DFT results

r2SCAN with independent particles and HSE06's gap predicts that Hg2PdF4 (Immm) has a difference in optical absorption threshold between polarizations of 0.26 eV.
DFT-r2SCAN gives NaYGeSe4 (P21/m) a formation energy per atom of -1.2 eV per atom.